Formula & Space group & System & Theory & Remark & Result \\
\hline
Fm-3m Au(111) on P-3m1 CaMg2As2(0001) & - & - & r²SCAN+rVV10 with HSE06 band edges & this method failed a lab check: a barrier's change between two metals on one substrate & electron barrier 1.28 eV; hole barrier 0.566 eV \\
Hf6ZrSnO16 & P-42m & (001) surface & r2SCAN & - & surface energy 1.65 J/m2 \\
RuO2(100) (P4_2/mnm) on top of Ba2BiSbO6(10-14) (R-3) & - & - & r²SCAN+rVV10 & - & shortest distance across 1.97 Å; interface dipole 1.27 eV \\
BaF2(111) (Fm-3m) on top of As2Te3(001) (C2/m) & - & - & r²SCAN+rVV10 & - & work of separation 0.249 J/m²; shortest distance across 2.95 Å; interface dipole -0.256 eV \\
2D heterostructure ZrSeS/MoSe2 & - & - & r²SCAN+rVV10 & - & binding energy 15.4 meV/Å²; spacing 3.40 Å; interface dipole 0.0649 eV \\
VH2(110) (Fm-3m)/SrS(100) (Fm-3m) contact, lattice match 2 & - & - & r²SCAN+rVV10 with HSE06 band edges & this method failed a lab check: a barrier's change between two metals on one substrate & electron barrier 1.03 eV; hole barrier 2.39 eV \\
TiN(100) (Fm-3m)/AlSb(100) (F-43m) contact, lattice match 2 & - & - & r²SCAN+rVV10 with HSE06 band edges & this method failed a lab check: a barrier's change between two metals on one substrate & electron barrier 1.30 eV; hole barrier 0.254 eV \\
Ti(0001) (P6_3/mmc) on top of ZnS(111)A (F-43m), lattice match 2 & - & - & r²SCAN+rVV10 & this method failed a lab check: work of separation & work of separation 2.63 J/m² \\
Cu(110) (Fm-3m) on top of B6P(10-11) (R-3m) & - & - & r²SCAN+rVV10 & this method failed a lab check: work of separation & work of separation 2.77 J/m² \\
IrO2(101) (P4_2/mnm) on top of Er(10-10) (P6_3/mmc), lattice match 3 & - & - & r²SCAN+rVV10 & - & work of separation 5.98 J/m²; shortest distance across 2.08 Å; contact potential 1.84 eV \\
film of BAsO4(100) (I-4) on CsHgF3(110) (Pm-3m) & - & - & r²SCAN+rVV10 with HSE06 band edges & - & valence offset (film less substrate) -1.75 eV; conduction offset (film less substrate) 2.66 eV \\
PtCoO2(0001) (R-3m) on top of Bi2GeTe4(0001) (R-3m) & - & - & r²SCAN+rVV10 & - & shortest distance across 2.50 Å; interface dipole 0.742 eV \\
Al(111) (Fm-3m)/CaF2(111) (Fm-3m) contact & - & - & r²SCAN+rVV10 with HSE06 band edges & this method failed a lab check: a barrier's change between two metals on one substrate & electron barrier 2.72 eV; hole barrier 6.77 eV \\
Pt(100) (Fm-3m) on top of CaF2(111) (Fm-3m) & - & - & r²SCAN+rVV10 & this method failed a lab check: work of separation & work of separation 0.547 J/m² \\
P63/mmc Co(10-11) on P63mc AlN(10-10) & - & - & r²SCAN+rVV10 & - & shortest distance across 2.13 Å; interface dipole 0.696 eV \\
magnesium orthostannate & No. 91 & - & r2SCAN & - & volume 11.5 Å³/atom \\